Calculated properties

Calculations on the (100) surface of NbCo5 (Cmmm) (5.3 Å film) with HSE06 yield a mean density of states in a window of roughly ±0.2 eV centred on E<sub>F</sub> of 0.312 states/eV per atom, a spin polarisation near the Fermi level of 14.08 % and a largest on-site spin moment of 2.248 μB. Calculations on the (001) facet of orthorhombic AlPtLa (Pnma, no. 62) (3.9 Å film) with HSE06 yield a mean density of states in a window of roughly ±0.2 eV centred on E<sub>F</sub> of 0.619 states/eV per atom. Calculations on tetragonal In<sub>5</sub>Ti<sub>4</sub>Sc (P4/mmm, no. 123) with vdW-DF-cx (remark: doubtful) yield a mean density of states in a window of roughly ±0.2 eV centred on E<sub>F</sub> of 0.925 states/eV per atom and a largest on-site spin moment of 0.000 μB. With LDA, we obtain for the (110) facet of tetragonal AlZnCuPd (P4mm, no. 99) (12.9 Å film) (remark: doubtful) a mean density of states in a window of roughly ±0.2 eV centred on E<sub>F</sub> of 0.306 states/eV per atom. With LDA, we obtain for trigonal Al<sub>2</sub>Ir<sub>3</sub>Mn (P-3m1, no. 164) a mean density of states in a window of roughly ±0.2 eV centred on E<sub>F</sub> of 0.358 states/eV per atom, a spin polarisation near the Fermi level of 92.77 % and a largest on-site spin moment of 3.273 μB. With r²SCAN, we obtain for the (101) facet of tetragonal TaCaGe (P4/nmm, no. 129) (14.3 Å film) a mean density of states in a window of roughly ±0.2 eV centred on E<sub>F</sub> of 0.504 states/eV per atom. Calculations on the (101) surface of La4PdNi (P4/mcc) (4.7 Å film) with HSE03 yield a mean density of states in a window of roughly ±0.2 eV centred on E<sub>F</sub> of 1.149 states/eV per atom. With PBEsol, we obtain for the (110) facet of tetragonal Zn<sub>3</sub>Cu<sub>2</sub>Ag (P4/mmm, no. 123) (8.0 Å film) (remark: doubtful) a mean density of states in a window of roughly ±0.2 eV centred on E<sub>F</sub> of 0.403 states/eV per atom.